* cubic SrHfO3: GGA-PBEsol (remark: without LO-TO splitting) maximum zone-center phonon frequency (no LO-TO splitting) 597 cm⁻¹